Compound & Case & Method & Remark & Ionization energy of occupied level 26, counted from the highest, degenerate levels grouped [eV] & Ionization energy of occupied level 27, counted from the highest, degenerate levels grouped [eV] & Ionization energy of occupied level 28, counted from the highest, degenerate levels grouped [eV] & Ionization energy of occupied level 29, counted from the highest, degenerate levels grouped [eV] & Ionization energy of occupied level 30, counted from the highest, degenerate levels grouped [eV] & Ionization energy of occupied level 31, counted from the highest, degenerate levels grouped [eV] \\
\hline
gaseous SiF3(iPr-amd) & name: (N,N'-diisopropylacetamidinato)trifluorosilane & G0W0@ωB97X-D3(BJ)//ωB97X-D3(BJ) & not checked against measurements & 20.8 & 22.6 & 24.0 & 24.6 & 25.6 & 27.6 \\